{"compound": "trigonal GaCuPdY3Mg3", "space_group": "No. 143", "system": "neutral Ga on the Mg site, supercell size: 27 atoms", "method": "HSE06", "D(E) averaged from about 0.4 eV below to about 0.4 eV above E_F [states/eV per atom]": 0.572}
{"compound": "monoclinic Cu8Pt3", "space_group": "No. 12", "method": "HSEsol", "remark": "doubtful: the k-mesh, or the interpolation on it, may be too coarse", "D(E) averaged from about 0.4 eV below to about 0.4 eV above E_F [states/eV per atom]": 0.221}